DFT results

formula; symmetry; method; result
W2Ru5AlB2; P4/mbm; r²SCAN; "5d orbital population per W atom (occupied states) 4.6; mean energy of the filled tungsten 5d states measured from the Fermi level -3.24 eV; 4d orbital population per Ru atom (occupied states) 7.3; mean energy of the filled ruthenium 4d states measured from the Fermi level -3.36 eV; 3p orbital population per Al atom (occupied states) 2.1; mean energy of the filled aluminum 3p states measured from the Fermi level -3.94 eV"
Mo3CoB3; Cmcm, orthorhombic; r²SCAN; "zz component of the Co electric-field-gradient tensor in its principal axis system 2.94 ×10²¹ V/m²; electric field gradient asymmetry η at the cobalt nucleus 0.53; abs(CQ) for Co 29.8 MHz; highest NQR transition frequency for Co 6.20 MHz"
BaSrFe2O6; P4/mmm, tetragonal; r²SCAN+U; "unscreened Drude plasma energy 3.26 eV; lowest plasmon frequency 4.11 eV; extent of the optically clear region above the plasmon energy 0.00 eV; solar absorptance of an opaque sample 64 %; T_vis of a 10 nm film 56 %; hyperbolic bandwidth 0.00 eV"
VPd12Ag3; P4/mmm; r²SCAN; "⟨V_Bader⟩(V) 9.9 Å³; ⟨V_Bader⟩(Pd) 15.7 Å³; ⟨V_Bader⟩(Ag) 14.9 Å³"
TiMnIrSi; F-43m, cubic; r²SCAN; cell volume per atom 13 Å³/atom
KInSb; C2/m, monoclinic; r²SCAN+rVV10 shifted to the HSE06 gap; "refractive index at 589 nm at 8° to the c axis 3.28; refractive index nb at 589 nm 4.20; refractive index at 589 nm for light polarized almost perpendicular to the bc plane 4.40"
CuSe3O9; Cc; r²SCAN+U; net magnetization 0.1 μ_B/atom
Mg2CrBr6; C2/m, monoclinic; r²SCAN+U+rVV10; cell volume per atom 27 Å³/atom
CaLa2MgO; P4/mmm, tetragonal; r²SCAN+rVV10; "unscreened Drude plasma energy 3.31 eV; lowest principal unscreened plasma frequency 2.84 eV; lowest plasmon frequency 10.91 eV; negative of the ratio of the real to the imaginary part of the permittivity at 633 nm 0.43; solar absorptance of an opaque sample 43 %; T_vis of a 10 nm film 36 %"
SrPtBi3; Pmn2_1, orthorhombic; r²SCAN+rVV10; "Im ε_inter at ħω = 3 eV 13; Im ε_inter at ħω = 5 eV 7.3"
La2IrPd3Ge4; P4mm; r²SCAN; "5d orbital population per La atom (occupied states) 2.1; mean energy of the filled lanthanum 5d states measured from the Fermi level -2.57 eV; 4f orbital population per La atom (occupied states) 0.2; mean energy of the filled lanthanum 4f states measured from the Fermi level -1.98 eV; 5d orbital population per Ir atom (occupied states) 8.0; mean energy of the filled iridium 5d states measured from the Fermi level -2.91 eV"
La6Ge2SbSe3; C2/m, monoclinic; r²SCAN+rVV10; bulk modulus 64 GPa